With r2SCAN on HSE06 geometries, we obtain for a vanadium substitutional on Al in AlN (charge +1, spin 1/2, about Cs symmetry, nucleus: Al with 4 N at 1.87 to 1.92 Å, 3.15 Å from the atom with the most spin, mean of 2 alike) (remark: sensitive to the k-mesh; the isotropic part lacks core polarization) a ²⁷Al Fermi contact coupling A$_{iso}$ of 15.0 MHz and a b(²⁷Al) = (A$_∥$ − A$_{iso}$)/2 of 1.33 MHz.
Calculations on a Mo atom (in a molecule with no bond to the surface; bonded to 12 C) of intact adsorbed Mo(C6H6)2 on SiO$_2$(101) (α-cristobalite, single SiOH: 4.9 nm⁻²) (coverage = 0.61/nm2) with PBEsol ΔSCF on r2SCAN+rVV10 geometries (remark: not checked against measurements; less sure for a transition metal in a compound) yield a ΔE$_B$(Mo 3d5/2) relative to Mo bound to 12 C in Mo(C$_6$H$_6$)$_2$(g) of 0.14 eV.
With DLPNO-CCSD(T)/CBS//B3LYP-D4 plus ωB97M-V/SMD solvation, we obtain for Si-C scission of SiF$_3$-CH$_2$F by HF$_2$⁻ in water, modelling a low-k film before or after plasma exposure (3 extra explicit H2O, [etchant] = 1 M, associative pathway) (remark: this method missed its lab check; no saddle was found, so a constrained structure stands in for it) a first transition-state free energy with respect to infinitely separated reactants (silicon–fluorine bond formation and hydrogen transfer, 25 °C) of 30.9 kJ mol⁻¹.
With DD-PBE0 on HSE06 geometries, we obtain for interstitial Ta in α-Al2O3 (R-3c) (charge +2, spin 1/2, about Ci symmetry, nucleus: Al with 6 O at 1.82 to 2.02 Å, 3.71 Å from the atom with the most spin, mean of 4 alike) (remark: this charge is never the stable one) a ²⁷Al C$_Q$ of -3.30 MHz and a Voronoi spin population of the atom of 0.002 electrons.
With rev-vdW-DF2, we obtain for the elementary step NH$_3$* → NH$_2$* + H* on the Ir(111) surface precovered by 2.5 Me-amd nm⁻² (1.61 nm² cell, Me-amd: N,N'-dimethylacetamidinate) (remark: this method missed its lab check on clean surfaces' barriers; the clean surface's cell may differ in width) a transition-state energy relative to that on the clean surface, both referenced to the gas phase of 0.24 eV.
Calculations on a complex of a Li substitutional on Ga and a S substitutional on O (Li$_{\mathrm{Ga}}$–S$_{\mathrm{O}}$) in monoclinic Ga$_2$O$_3$ (charge 0, on the Ga site with 4 O at 1.84 to 1.87 Å and the O site with 3 Ga at 1.84 to 1.94 Å, atom: Li with 4 O at 1.81 to 2.34 Å, 1 S at 2.52 Å and 1 Ga at 2.58 Å, part of the defect) with PBEsol ΔSCF on r2SCAN geometries (remark: such values missed their lab check, which had only other elements) yield a ΔE$_B$(Li 1s) relative to Li_Ga (q = -2) of 0.88 eV.
Calculations on an extra Rh atom in amorphous SiOₓ with x = 1.5 (charge +1, Fermi level at mid-gap, mean over cells' lowest sites) with DD-PBE0 on r2SCAN geometries (remark: not checked against measurements; the glass is a bond-switching model; the glass settled further in some cells) yield a formation energy with μ_Rh set to the energy of an isolated Rh atom of -2.49 eV.
Calculations on a complex of a P substitutional on Si and a P substitutional on Si (P$_{\mathrm{Si}}$–P$_{\mathrm{Si}}$) in zircon (O$_4$SiZr) (charge +1, spin 1/2, about Cs symmetry, nucleus: Si with 4 O at 1.61 to 1.63 Å, 3.65 Å from the atom with the most spin, mean of 2 alike) with HSE (remark: this charge is never the stable one) yield a Voronoi spin population of the atom of 0.005 electrons, an integrated p spin density inside the atomic PAW sphere of 0.002 electrons and an atomic d spin population ρ$_d$ (PAW sphere) of 0.002 electrons.
Calculations on HF$_2$⁻-induced Si–O bond scission in Si(CH$_3$)(OH)$_2$–OSiH$_3$ (low-k OSG cluster model) in aqueous solution (with 4 extra explicit water molecules and 1 M etchant, via an associative route other than the lowest route identified) with ωB97M-V/C-PCM//B3LYP-D4 (remark: this method missed its lab check) yield a Gibbs free energy barrier at 25 °C (largest rise from the reactants or any preceding minimum) of 60.6 kJ mol⁻¹.
With harmonic transition-state theory on r2SCAN+rVV10//rev-vdW-DF2, we obtain for HCOO* → HCO* + O* on Rh(100) (remark: the same calculation in rev-vdW-DF2 missed its lab check on barriers) a log10 of the forward rate coefficient in s⁻¹ at 200 °C of 3.1, a log10 of the forward rate coefficient in s⁻¹ at 300 °C of 4.7, a log10 of the forward rate coefficient in s⁻¹ at 400 °C of 5.8 and a log10 of the reverse rate constant in s⁻¹ at 300 °C, per site at unit coverages of 3.0.
With HISS + one-dimensional multiphonon theory with HSE06 coupling, we obtain for a vanadium substitutional on Zr in monoclinic O$_2$Zr (N↑ − N↓ equivalent to 1 μB at q = +2 and 0 μB at q = +1) (remark: the same atoms are lower as another defect; the host also self-traps holes; such values missed their lab check badly, and real capture can be far faster) a hole capture cross section by direct multiphonon emission at 300 K for the defect in charge state +1 of 5.5e-18 cm².
With HSE06-D3(BJ)//r2SCAN+rVV10 with a ωB97M-V cluster correction, we obtain for the etch step (*Si)2SiF2 + Br2(g) → (*Si)SiBrF2 + *SiBr (Br2 breaking the Si-Si back bond; once the site has reacted with 1 F2) on F-Si(100) surface (2×1, 1 F on each dimer atom) (supercell cross-section 1.18 nm²) (remark: not checked against measurements) a pre-reaction adsorption energy (negative = favorable) of -0.26 eV and a product energy relative to the separated reactants of -1.59 eV.
Calculations on O$_2$ adsorbate on GaN(0001) with H atop three out of four surface Ga atoms (coverage 0.95 per nm², reacted: O2H (with H from the surface, on Ga)) with RPBE-D3//r2SCAN+rVV10 (remark: not checked against measurements; the slab has an unscreened polarization field; other products may be lower) yield a reactive adsorption energy relative to the gas-phase molecule (negative = exothermic) of -1.99 eV.
Calculations on an O atom (neighbours Ga at 1.82 Å (which has 4 O), Ga at 1.84 Å (5 O), In at 2.14 Å (6 O)) in amorphous In-Ga oxide (In:Ga = 3:1) (defect-free, quenched sample 7, 1 eV broadening, energy scale calibrated to ZnO's measured peak) with LAK with a full core hole on r2SCAN geometries (remark: such values missed their lab check; a learned potential made the glass) yield a rising-edge energy at 0.25 Mb in the O K-edge absorption spectrum of 532.46 eV, an O K-edge XAS centroid (528–548 eV) of 538.83 eV, an energy position of peak 1 of 2 in the O K-edge X-ray absorption near-edge structure of 535.4 eV and a position of the 2nd of 2 oxygen K-edge absorption peaks of 539.9 eV.
With RPBE + harmonic transition-state theory on rescaled r2SCAN geometries and vibrations, we obtain for He interstitial migration in RuSi (Pm-3m) (at 1 bar He, assuming a dilute solution and no compound formation) (remark: not checked against measurements; the barrier differs much at the rougher settings that chose the path) a log10 permeability in atoms/(m·s) at 100 °C of -71.5, a log10 permeability in atoms/(m·s) at 400 °C of -32.2 and a log10 permeability in atoms/(m·s) at 800 °C of -14.0.
Calculations on 4-atom Mn nucleus on a Pt(111) substrate (no reaction with the surface) with GGA-PBEsol (remark: the same calculation in r2SCAN+rVV10 missed its lab check) yield a relative energy of the upright or heaped isomer with respect to the flat-lying isomer of 2.05 eV.
Calculations on a Cd substitutional on Hf (Cd$_{\mathrm{Hf}}$) in CHf (Fm-3m) with r²SCAN yield a Bader charge on Cd of 0.87 e, an atomic magnetic moment of cadmium of 0 μ_B, a trace of the relaxation volume tensor of 3.8 Å³ and a shortest cadmium-carbon distance of 2.43 angstrom.
With rev-vdW-DF2, we obtain for the reaction cyclo[CH2CHCHCHCHCH]* → C6H6* + H* on Si/Ti-terminated C54-TiSi2(131) (axes a < b < c) a transition-state C–H bond length for the bond being broken of 1.23 angstrom, a ν$_{imag}$ of the transition state (magnitude, slab frozen) of 290 cm⁻¹, a net QTAIM charge on the adsorbate in the transition state of -0.48 e and a zero-point energy contribution to the forward activation barrier of -0.10 eV.
With r2SCAN on r2SCAN+rVV10 geometries, we obtain for the reaction Al-O + H2 → Al-H + H-O of one molecule with one Al-O bond in amorphous Zr2Al2O7 (at one 1.81 Å bond picked for a low transition state, with the attacked Al bonded to 5 O, and the leaving O to 1 Al and 2 Zr at angles of 101° and 125° to the bond) (remark: barely checked against measurements; a learned potential made the glass; other bonds change too; probably about 0.2 eV too low, to judge by coupled cluster on molecules; the search is unsure in glasses with a metal; the attacked bond doesn't fully break) a transition-state energy relative to the gas-phase molecule and pristine glass of 1.51 eV and an E$_{act}$ with respect to the molecule's most favorable state next to the bond of 0.81 eV.
With LAK on r2SCAN geometries, we obtain for a Zn atom (bonded to 4 O; 3.00 Å from the defect) at an O vacancy holding one H (charge +1; as H on metal; the missing O was bonded to 2 Ga and 1 Zn; nearest metals Ga at 1.7 Å, Zn at 3.0 Å, Ga at 3.0 Å, Ga at 3.2 Å and Ga at 3.5 Å) in amorphous Ga-Zn mixed oxide with a molar Ga-to-Zn ratio of 2:1 (remark: such values missed their lab check; a learned potential made the glass; includes a lasting rearrangement of the glass) a ⁶⁷Zn C_Q of 32.2 MHz.
With transition-state theory on HSE06-D3(BJ)//r2SCAN+rVV10 with a ωB97M-V cluster correction, we obtain for the etch step (*Ge)(*GeH)Ge(OH)2 + H2O(g) → (*Ge)Ge(OH)3 + *GeH2 (H2O breaking the Ge-Ge chain bond; once the site has reacted with 1 H2O) on hydrogen-terminated germanium (110) with one Ge-H bond per top-layer atom (supercell cross-section 1.36 nm²) (remark: r2SCAN+rVV10 missed its lab check on barriers) a log₁₀[r(1 Torr, 25 °C)/s⁻¹] for reaction from the gas phase (r per free site) of -20.2, a log₁₀[r(1 Torr, 250 °C)/s⁻¹] for reaction from the gas phase (r per free site) of -10.6, a log₁₀[r(1 Torr, 600 °C)/s⁻¹] for reaction from the gas phase (r per free site) of -5.3, a log10 of the rate constant in s⁻¹ for reaction from the adsorbed state at 25 °C of -16.3, a log10 of the rate constant in s⁻¹ for reaction from the adsorbed state at 250 °C of -4.1 and a log10 of the rate constant in s⁻¹ for reaction from the adsorbed state at 600 °C of 2.5.
Calculations on a Se substitutional on N (Se$_{\mathrm{N}}$) in β-N$_4$Si$_3$ (P6$_3$/m) (charge -2, spin 1/2, on the N site with 3 Si at a mean 1.74 Å, about C1 symmetry, nucleus: Si with 4 N at 1.71 to 1.74 Å, 3.02 Å from the atom with the most spin) with DD-PBE0 on HSE06 geometries (remark: this charge is never the stable one; the isotropic part lacks core polarization) yield an isotropic ²⁹Si hyperfine parameter A$_{iso}$ of -60.1 MHz and a ²⁹Si anisotropic HFCC A$_{aniso}$ (A∥ = A$_{iso}$ + 2A_aniso) of -3.14 MHz.
With CCSD(T)//ωB97X-D3(BJ), we obtain for the gas-phase dissociative electron attachment e⁻ + triaz → (CH3)2CHNN⁻ (as loosely held pieces) + NiPr (parent molecule: the neutral radical of the 1,3-diisopropyltriazenido ligand) (remark: not checked against measurements) a thermochemical threshold E$_{th}$(0 K) of 0.93 eV.
Calculations on an ordered monolayer of the carboxylic acid C13H10O2 (R-COOH → RCOO* + ½ H2, R = biphenyl-4-yl) on unmodified cobalt (0001) with rev-vdW-DF2 (remark: this kind of calculation missed its lab check) yield a coverage Γ of lowest E per molecule (tested at 3.17, 3.81 and 4.76) of 4.76 molecules/nm².